With r2SCAN+rVV10, we obtain for the reaction C5HF6O2* + H* → Hhfac at a full inhibitor layer of hexafluoroacetylacetone (enol) (bound by Hhfac + OH* → C5HO2F6* + H2O; 2.7 per nm²) on a-Al2O3 slab with 7.2 surface OH per nm² (supercell area of 1.11 nm²) (remark: this method missed its lab check on layers' densities and losses; one patch of a glass that a learned potential made; the slab has a lower form) an activation barrier of 1.18 eV, a reaction energy (to the adsorbed products) of 1.09 eV, a reaction energy (to the separated products) of 2.05 eV and a desorption energy of the gaseous product of 0.96 eV.

Calculations on Mo incorporated on the Cu sublattice in CuAl2 [#140] with optB86b-vdW on r2SCAN geometries (remark: not checked against measurements) yield a solution energy (against bulk Mo and bulk Cu) of 1.18 eV.

With B2GP-PLYP-D3(BJ)//ωB97X-D3(BJ), we obtain for the reaction GeO(OH)(g) → Ge(OH)(g) + O(g) (remark: not checked against measurements) a bond dissociation energy at 0 K of 3.93 eV.

Calculations on the gas-phase reaction AlH2I → AlH + HI with r2SCAN+rVV10//ωB97M-V (remark: the same calculation in ωB97M-V missed its lab check on main-group barriers; the saddle lies below the separated products) yield an activation enthalpy at 298 K (one step) of 234.5 kJ/mol.

With HSE06 ΔSCF on r2SCAN+rVV10 geometries, we obtain for a Si atom (in Cl5Si2; bonded to 2 Cl and Si, and to Si of the surface) of the adsorbed product of the step Si-H* + Si2Cl6 → Si-Si(SiCl3)Cl2* + HCl (SiCl3 = trichlorosilyl) on Si(100)-(2×1) with the dangling bond of every dimer atom saturated by one H (adsorbed at an areal density of 0.85/nm²) (remark: not checked against measurements; the product may have lower forms) a core-level Si 2p3/2 binding-energy shift (relative to Si bonded to 3 Cl and Si in gaseous Si2Cl6) of -2.90 eV.

Calculations on gaseous BH2I (10 Pa in a N2 background of 100 Pa) with unimolecular rate theory on CCSD(T)//PBE0-D3(BJ) (remark: the same calculation in ωB97M-V missed its lab check on main-group rates) yield a log10 of an upper bound on the total one-step unimolecular decomposition rate in s⁻¹ (100 °C) of -38.0, a log10 of an upper bound on the total one-step unimolecular decomposition rate in s⁻¹ (200 °C) of -27.5, a log10 of an upper bound on the total one-step unimolecular decomposition rate in s⁻¹ (300 °C) of -20.7 and a log10 of an upper bound on the total one-step unimolecular decomposition rate in s⁻¹ (400 °C) of -16.0.

Calculations on Ru incorporated on the Li sublattice in ferroelectric LiTaO3 [#161] with DD-RSH-CAM yield a zero phonon line (electron capture at charge +3) of 3.44 eV, a relaxation energy (electron capture at charge +3) of 1.06 eV, a mean phonon energy (electron capture at charge +3) of 79 meV, a lower bound on the Huang Rhys factor (electron capture at charge +3) of 13.3, a classical barrier to nonradiative capture (electron capture at charge +3) of 1.34 eV and an emission peak if radiative (electron capture at charge +3) of 2.38 eV.

With r2SCAN+rVV10, we obtain for MoOF4 adsorbed on model Ru native oxide: disordered RuO2 overlayer on Ru(0001), 3.8 OH per nm² (supercell area of 1.57 nm²) (remark: a structure isn't fully relaxed; one patch of a glass that a learned potential made; the reference surface relaxed to a lower form) a change in the cell's dipole moment on adsorption (positive if its positive end points outward) of -0.38 e Å, a change in work function on adsorption of 0.44 eV, a zero-point correction to the adsorption energy of 0.01 eV and a harmonic entropy of adsorption (250 °C, 1 bar) of -187 J/(mol K).

Calculations on the reaction MoHCp2* → MoCp2* + H* on Si-terminated tetragonal MoSi2(112) with harmonic transition-state theory on RPBE//rev-vdW-DF2 yield a log10 of the forward rate constant in s⁻¹ (200 °C) of 10.8, a log10 of the forward rate constant in s⁻¹ (300 °C) of 11.4, a log10 of the forward rate constant in s⁻¹ (400 °C) of 11.8 and a log10 of the backward rate constant in s⁻¹ (300 °C, per site at unit coverages) of 6.6.

Calculations on the gas-phase dissociative ionization e⁻ + SiMeI → SiI + CH3⁺ + 2 e⁻ with CCSD(T)//ωB97X-D3(BJ) (remark: not checked against measurements) yield a thermochemical threshold energy at 0 K of 12.80 eV.

Calculations on the reaction SiHCl3(g) → SiHCl2* + Cl* (dissociative adsorption) at the two atoms of one dimer (bare Si and bare Si) on H-precovered Si(001)-(2×1), reaction site excepted, with one Ga atom in the subsurface directly under the site (surface supercell of 2.36 nm²) with rev-vdW-DF2//r2SCAN+rVV10 (remark: not checked against measurements) yield an adsorption energy before reaction (negative if bound) of -0.37 eV and a reaction energy (from the separated reactants to the product) of -1.71 eV.

With r2SCAN ΔSCF, we obtain for a Zn atom (neighbours O at 1.80, 1.87 and 2.01 Å; nearest metal In at 2.81 Å; 2.45 Å from the defect) at an O vacancy (charge +2; the missing O was bonded to 3 In and 1 Zn; nearest metals In at 2.1 Å, In at 2.2 Å, Zn at 2.4 Å, In at 2.8 Å and Zn at 3.5 Å) in amorphous In-Ga-Zn oxide (In:Ga:Zn = 1:1:2) (remark: not checked against measurements; a learned potential made the glass; includes a lasting rearrangement of the glass; without the cell's charged background, about 0.2 eV higher per unit of positive charge) a core-level Zn 2p binding-energy shift (relative to its element's mean in the defect-free film) of 0.64 eV.